First-principles data

We ran r2SCAN ΔSCF on r2SCAN+rVV10 geometries on an O atom (in O3Ru; bonded to Ru) of reacted RuO4 (split into O3Ru (on Al) and O (on Al)) on bare Al(111) slab (θ = 0.91 nm⁻²) (remark: its lab check passed, but had no case like this; other products may be lower) and found that its O 1s binding energy (referenced to the Fermi level, calibrated to one measured line) is 529.42 eV.
When Al(CH3)3/Al3Ti(110) (Al termination, CH3CH(CH3)O precoverage 3.6 nm⁻²) (1.4 nm² of surface per periodic cell) is calculated with rev-vdW-DF2 (remark: an adsorbed state may be short-lived), the intramolecular Al–C bond length of the adsorbed species is 1.97 Å.
When the etch step F(g) → F (on its neighbour Ge), with none of the surface's bonds parted (the first reaction of F• near the Ge-Ge back bond of (*Ge)(*Si)GeF2; once the site has reacted with 1 F2) on Si0.5Ge0.5(100)-(2×1) surface, each dimer atom capped by one F (near the site: one Ge atom starts bonded to Si at 2.37, Ge at 2.43, Ge at 2.44, Ge at 2.45 Å, 1.22 nm² cell) is calculated with r2SCAN+rVV10 (remark: its electronic state is in doubt; one random arrangement of the alloy), the zero-point contribution to the reaction energy, referenced to the separated reactants and taken to the product is 0.03 eV.
When Ag on Ti's site in rutile TiO2 (P42/mnm) (charge -2, spin 1/2, about C2h symmetry, nucleus: O with 2 Ti at 1.81 to 1.85 Å and 1 Ag at 2.30 Å, 2.3 Å from the atom with the most spin, mean of 2 alike) is calculated with HSE06, the ¹⁷O hyperfine coupling (A_xx + A_yy + A_zz)/3 is -2.41 MHz, the axial component of the ¹⁷O hyperfine tensor, (A∥ − A_iso)/2 is -3.46 MHz, the atomic spin population (Voronoi partitioning) is 0.016 electrons and the p contribution to the site's PAW-sphere spin magnetisation is 0.016 electrons.
When a Li_i-C_O pair in β-gallia (C2/m) (charge 0, spin 1/2, on the O site with 4 Ga at a mean 2.01 Å, about C1 symmetry, nucleus: Ga with 5 O at 1.89 to 2.14 Å, 1 C at 2.00 Å and 1 Li at 2.27 Å, 2.0 Å from the atom with the most spin) is calculated with DD-PBE0 on HSE06 geometries (remark: this charge is never the stable one; the isotropic part lacks core polarization), the A_iso(⁶⁹Ga) is -118 MHz and the b(⁶⁹Ga) (axial hf term, A∥ = a + 2b) is 2.80 MHz.
We ran r²SCAN on a V_O-Al_Ge pair in alpha-quartz germanium oxide (ground-state structure at each charge state q) (remark: the pair may not be bound; not checked against measurements) and found that its relaxation volume in charge state -1 with the Fermi level at the valence band maximum is -2.2 Å^3, its defect relaxation volume in charge state -1 at E_F = E_CBM is -8.9 Å^3, its slope of defect formation energy vs. (001) biaxial tensile strain, charge state -1, Fermi level at VBM is -15 meV/%, its lowest slope of formation energy vs. tensile strain among defect orientations, uniaxial stress along [100], charge -1, Fermi level at the valence band maximum is -17 meV/% and its maximum strain derivative of the defect formation energy over orientations, uniaxial tension along [100], charge state -1, Fermi level at the VBM is 6 meV/%.
When an ordered monolayer of the sulfonic acid C10H5F17O3S (R-SO3H → RSO3* + H*, R = 1H,1H,2H,2H-perfluorodecyl, H* on a surface anion) on adsorbate-free monoclinic ZrO2(001) surface (molecules packed at 2.48 per nm², 2 to a cell) is calculated with BEEF-vdW on rev-vdW-DF2 geometries (remark: this kind of calculation missed its lab check; such changes were mostly too negative; the surface may rebuild to a lower form; includes a rearrangement of the surface), the work function change upon coating (vacuum level shift, no band bending) is -0.15 eV.
When an In atom (bonded to 5 O; to 4 O without the defect; 3.88 Å from the defect) at an O vacancy (charge +2; the missing O was bonded to 2 In and 1 Zn; nearest metals Zn at 1.5 Å, In at 2.1 Å, Zn at 2.7 Å, In at 2.9 Å and Zn at 3.1 Å) in amorphous In-Zn oxide (In:Zn = 2:1) is calculated with HSE06 on r2SCAN geometries (remark: such values missed their lab check, which had only other elements; a learned potential made the glass), the ¹¹⁵In nuclear quadrupole coupling constant (C_Q) is -382 MHz.